First-principles data

r2SCAN+rVV10 gives Y3Te2Se2 (space group C2/m) a bulk resistivity times mean free path along the axis where the product is largest of 43.9 ×10⁻¹⁶ Ω m². DFT-r2SCAN predicts that tetragonal LuFe₂Si₂ (space group I4/mmm) has a calculated electronic band gap of 0.00 eV. r2SCAN+rVV10 gives trigonal LaY₂Sb₃ (space group P-3m1) a bulk resistivity times mean free path along the axis where the product is largest of 92.2 ×10⁻¹⁶ Ω m². DFT-HSE06 gives monoclinic K₂Cd₂Te₂Se (space group C2/m) a calculated smallest direct gap of 2.27 eV, a calculated band gap with SOC of 2.05 eV and a calculated direct band gap with SOC of 2.05 eV.